Simulation summary

Task: estimate the HSE06 hybrid DFT result for Ga at the As site near the cation-terminated In0.5Ga0.5As(001) interface with Al2O3 on top (0.7 Å into the In0.5Ga0.5As from interface 2, the lower cation-terminated (001) face of In0.5Ga0.5As against Al2O3, at a site bonded to 2 Ga + 2 In) (remark: one site in one model; one charge is only metastable; its depth differs with its charge; this method missed its lab check).
Answer: thermodynamic charge transition level ε(-1/-2) referenced to the In0.5Ga0.5As valence band maximum 0.74 eV, E_C − E_t (-1/-2, In0.5Ga0.5As) -0.23 eV, (-1/-2) charge transition level above the a-Al2O3 VBM 2.67 eV and E_C − E_t (-1/-2, a-Al2O3) 2.77 eV